First-principles data

Calculations on the reaction of Pt(CH$_3$)$_2$(CO)$_2$ with N$_2$H$_4$ to form Pt(NH$_2$NH)(CH$_3$)(CO)$_2$ and CH$_4$ in the gas phase with ωB97X-D3(BJ) yield a d(Pt–N) of the new bond in the first product of 1.97 Å, a MBO(Pt–N) for the new bond in the first product of 0.86, a Hirshfeld atomic charge of platinum in product 1 of 0.30 e, a H–C internuclear separation for the new bond in the second-listed product of 1.10 Å and a Mayer bond order of the new H-C bond in the second product of 1.00.